First-principles data

amorphous In-Ga-Zn oxide (In:Ga:Zn = 5:1:3), O atom (bonded to 2 In and 2 Zn at 1.98 to 2.35 Å), defect-free, quenched sample 5
functional: r2SCAN with semicore states
remark: such values missed their lab check; a learned potential made the glass
¹⁷O quadrupolar coupling constant C_Q: 2.88 MHz

the reactant complex of the gas-phase protolysis WH2Cp2 + HBr → WHCp2Br + H2, singlet
functional: ωB97M-V//ωB97X-D3(BJ)
remark: not checked against measurements
relative enthalpy ΔH at 298 K (isolated reactants taken as zero): -33.6 kJ mol⁻¹

amorphous Si40O40N18C10H14 cell representing SiOCN with 11 at.% H, reaction Si-O + CH3OH → Si-OCH3 + H-O of one molecule with one Si-O bond, at one 1.68 Å bond picked for a low product, with the attacked Si bonded to 2 O, 1 N and 1 C, and the leaving O to 2 Si at an angle of 153° to the bond, in the product
functional: r2SCAN+rVV10
remark: the glass is a bond-switching model
net Bader charge of the silicon atom under attack: 3.04 e
Bader charge on the leaving O atom: -1.50 e
AIM charge on the oxygen atom from the reactant molecule: -1.39 e
AIM charge on the hydrogen atom being transferred: 0.66 e

free-standing wurtzite (P6_3mc) AlN(0001) slab with 7 cation layers, 2 × 2, OH⁻ and H⁺ adsorbed on the positive and negative faces respectively, 3 of each per cell, 1 La for Al per 33 Å² cell in the outermost cation layer on the positive side
functional: PBEsol on r2SCAN+rVV10 geometries
remark: not checked against measurements; includes a lasting rearrangement of the host
solution energy (taking up rock-salt LaN and giving off wurtzite AlN): -1.375 eV per La

intermediate formed when Co(CH2CHCH2)(CO)3 undergoes gas-phase ligand exchange with TiCl4 to yield CoCl(CO)3 and Ti(CH2CHCH2)Cl3, on the singlet surface, new bonds made with the old ones still present
functional: ωB97M-V//ωB97X-D3(BJ) (ωB97X-V for some structures)
remark: not checked against measurements
relative enthalpy ΔH at 298 K (isolated reactants taken as zero): 36.0 kJ mol⁻¹

gas-phase abstraction Rh(EtCp)(chd) + Br → Rh(cyclo[C(CHCH3)CHCHCHCH])(chd) + HBr, chd: 1,3-cyclohexadiene
functional: PBE0-D3(BJ)//ωB97X-D3(BJ)
remark: the same calculation in ωB97M-V missed its lab check on transition metals' reaction enthalpies
ΔrH(298 K): -2.9 kJ mol⁻¹

Rh(CH3)F5···Ga(CH3)2F product complex formed by gas-phase ligand exchange between RhF6 and Ga(CH3)3, quartet PES
functional: ωB97X-D3(BJ)
sum of atomic spin populations over the first reactant: 2.09

non-crystalline In-Zn oxide of metal composition In:Zn = 1:1, In atom (bonded to 6 O; 3.89 Å from the defect) at an O vacancy (charge +2; the missing O was bonded to 1 In and 3 Zn; nearest metals In at 1.9 Å, Zn at 2.2 Å, Zn at 2.6 Å, Zn at 3.0 Å and Zn at 3.3 Å)
functional: HSE06 on r2SCAN geometries
remark: such values missed their lab check, which had only other elements; a learned potential made the glass; includes a lasting rearrangement of the glass
¹¹⁵In C_Q: 303 MHz